* perovskite KZnF3 (Pm-3m): GGA-PBEsol density ρ 4.012 g/cc, average nearest-neighbor distance ⟨dNN⟩ 2.197 Å, a-axis lattice constant 4.058 Å, avg. NN distance at the Zn site (6 neighbors) 2.029 Å; vs expt.: density = 4.02 g/cm³ (perovskite), a = 4.055 Å (cubic perovskite, X-ray diffraction)
* Ni3Ti2S2 (R-3m): GGA-PBEsol density ρ 6.119 g/cc, average nearest-neighbor distance ⟨dNN⟩ 2.286 Å, a-axis lattice constant 5.020 Å, cell length c 12.53 Å, average first-shell bond length around the Ti site 2.528 Å